Simulation summary

According to r2SCAN meta-GGA, an O atom (bonded to 2 In, 1 Ga and 1 Zn; 2.53 Å from the defect) at an O vacancy holding one H (charge -1; as H on metal; the missing O was bonded to 2 In and 2 Ga; nearest metals In at 2.0 Å, In at 2.3 Å, Ga at 2.3 Å, Ga at 2.3 Å and In at 2.9 Å) in amorphous In-Ga-Zn oxide (In:Ga:Zn = 3:2:1) (remark: such values missed their lab check; a learned potential made the glass; it may ionize in a larger cell; metals trap two of the electrons, and in HSE06 such forms are almost never as stable as charge +1) has a C_Q (e²qQ/h) of ¹⁷O of 2.37 MHz and an electric-field-gradient (EFG) asymmetry η of 0.48. According to HSE06 hybrid DFT, an O vacancy near the interface of HfSiO4 on Si(001) (5.7 Å into the amorphous HfSiO4 from interface 2, the lower (001) face of Si against HfSiO4, at a site bonded to 2 Si) (remark: one site in one model; one charge is only metastable; not converged with the cell's size; a lower structure may be missing; this method missed its lab check; includes rebonding) has a 1D configuration coordinate offset ΔQ, charge states +2/0 of 18.0 amu^½ Å. According to PBE0-D3(BJ)//ωB97X-D3(BJ), the gas-phase dissociative ionization e⁻ + TiF4(SMe2) → TiF3(SMe2) + F⁺ + 2 e⁻ (remark: not checked against measurements) has an Eth (thermochemical, 0 K) of 22.73 eV. At the r²SCAN+rVV10//rev-vdW-DF2 level, the reaction CH3C(CH2)CH2* → tmm* + H* on Si-terminated tetragonal WSi2(112) (tmm: trimethylenemethane) (remark: the same calculation in rev-vdW-DF2 missed its lab check) shows a forward activation barrier from the adsorbed reactant of 1.07 eV. According to r2SCAN meta-GGA, hydrogen interstitial (H_i) in amorphous In-Ga oxide with In:Ga = 1:2 (q = -1, H–Ga = 1.62 Å, H–In = 2.07 Å, nearest O at 2.32 Å from H) (remark: a learned potential made the glass; this method's wavenumbers just missed their lab check) has an ω_max of H (harmonic) of 1739 cm⁻¹ and a net Bader charge of H of -0.48 e. At the DFT-LDA level, polar orthorhombic HfO2 (space group 29) with a cation-site Si fraction of 6.25% ((001) growth plane, -1% biaxial strain, disorder represented by a single quasi-random Hf30Si2O64 supercell) (remark: not checked against measurements) shows a mean static dielectric constant at fixed strain of 22.9, a static dielectric constant perpendicular to the film plane at constant strain of 25.9, an orientationally averaged ε∞ of 5.08, a static k value along the long a-axis at fixed strain of 18.3, a constant-strain static dielectric constant, b-axis component of 24.7 and a low-frequency dielectric constant along [001], the polar axis, at constant strain of 25.9. At the PBE0-D3(BJ)//ωB97X-D3(BJ) level, gaseous SiCl(OH)2 (name: chlorodihydroxosilicon) (remark: not checked against measurements) shows a vertical ionization energy of 8.67 eV, an adiabatic ionisation potential (AIP) of 7.24 eV, a vertical electron affinity of 0.96 eV, an adiabatic electron affinity of 1.89 eV and a vertical detachment energy of the anion of 3.10 eV. According to harmonic transition-state theory on RPBE//rev-vdW-DF2, Rh(CH2CHCH2)3* dissociation into Rh(CH2CHCH2)2* and CH2CHCH2* on H-precovered Rh(111) (5.1 H/nm²) (supercell area of 1.57 nm²) (remark: any barrier to entering the layer is left out; only an estimate, as no saddle converged; may be too fast, as any rise to the separated fragments isn't counted) has a log10 of the probability of reaction per impinging gas molecule at 300 °C, provided the layer does not block it of -7.4. At the PBE0-D3(BJ)//ωB97X-D3(BJ) level, the gas-phase dissociative electron attachment e⁻ + GeF(dmamp) → GeF + dmamp⁻ (dmamp: 1-dimethylamino-2-methyl-2-propoxo) (remark: not checked against measurements) shows an Eth (thermochemical, 0 K) of 2.78 eV. According to harmonic transition-state theory on rev-vdW-DF2, the dissociation of adsorbed Ir(C2H5)(CO)3 into adsorbed Ir(C2H4)(CO)3 and H on the Al/Ir-terminated IrAl(110) surface (remark: this method missed its lab check on barriers) has a log10 of the forward rate constant in s⁻¹ at 200 °C of 4.7, a log10 of the forward rate constant in s⁻¹ at 300 °C of 6.0, a log10 of the forward rate constant in s⁻¹ at 400 °C of 7.0 and a lg(k_rev/s⁻¹) at 300 °C, site-normalised, unit coverages of 2.3. At the DD-PBE0 on r²SCAN geometries level, Zn_i in amorphous In2O3 (Fermi level at the middle of the band gap) (remark: not checked against measurements; a learned potential made the glass) shows a lowest-energy charge state of 2 e. According to LAK on r²SCAN geometries, an O atom (bonded to 3 Ga; 2.85 Å from the defect) at an O vacancy holding two H (charge 0; as two H on metals; the missing O was bonded to 3 Ga; nearest metals Ga at 1.6 Å, Ga at 1.8 Å, Ga at 2.7 Å, Ga at 2.8 Å and Ga at 3.4 Å) in non-crystalline Ga2O3 (remark: such values missed their lab check; a learned potential made the glass) has a C_Q (e²qQ/h) of ¹⁷O of 5.93 MHz. At the r2SCAN meta-GGA level, interstitial Ag (Ag_i) diffusion in NiSi in Pnma (short axis b, intermediate axis a, long axis c) shows a Bader charge on Ag in the most stable configuration of -0.27 e, a local magnetic moment on Ag in the most stable configuration of 0.0 Bohr magnetons, a defect relaxation volume in the ground state of 21.8 Å^3, a minimum Ag-Si distance in the ground state of 2.42 Å and a minimum Ag-Ni distance in the ground state of 2.53 Å. At the CCSD(T)//ωB97X-D3(BJ) level, the gas-phase dissociative electron attachment e⁻ + AsHF → AsF + H⁻ (remark: not checked against measurements) shows an Eth (thermochemical, 0 K) of 2.04 eV. At the dielectric-dependent range-separated hybrid r²SCAN level, isolated sulfur adatom on an unsupported phosphorene monolayer shows a favoured charge state q for EF in the middle of the gap of 0.00 e and an only stable charge state of 0.00 e. According to r²SCAN-D4//ωB97X-D3(BJ), TaO2⁻ formation by electron attachment to gas-phase TaO2F with loss of a neutral fluorine atom (remark: not checked against measurements) has an Eth (thermochemical, 0 K) of 4.06 eV.